Crystal  Space group  Case  Theory  Result
Ta3Nb2C5  Immm, #71  -  DFT-r2SCAN  energy of formation -0.73 eV/atom
Ti3Cu2Al4  C2/m  (010) surface, 8.5 Å film  AM05  work function 4.16 eV
GaAl4BP6  Cm, #8  -  DFT-PBEsol  energy of formation -0.41 eV/atom
HfV2O6  C2/m, #12  substitutional aluminum impurity at the vanadium site (Al_V), 1 in 6  DFT-HSE06  calculated widest gap near the Fermi level 1.376 eV; calculated gap between filled and empty levels 1.376 eV; net spin moment of the cell 4 μB; largest spin moment on one atom 0.788 μB